Simulation summary

According to DFT (PBE), FeCoSn2 (P6/mmm, No. 191) has a mean atomic volume of 17.6 Å³/atom.